Simulation summary

r2SCAN+rVV10 gives tetragonal Bi₄In₁₅Sb (#123) a lightness (L*) of 92, an a* (CIELAB colour) of 2, a CIELAB b* of 1 and a C* (CIELAB color) of 2.

r²SCAN predicts that tetragonal In₅MgPt (#123) has a lightness (L*) of 93, an a* (CIELAB colour) of -1, a CIELAB b* of 3 and a C* (CIELAB color) of 3.

r²SCAN gives orthorhombic Pt₅Sc₂Zn (#55) a lightness (L*) of 83, an a* (CIELAB colour) of -2, a CIELAB b* of 0.00 and a C* (CIELAB color) of 2.

r²SCAN predicts that tetragonal AgCRhY₂ (#123) has a lightness (L*) of 72, an a* (CIELAB colour) of 1, a CIELAB b* of -7 and a C* (CIELAB color) of 7.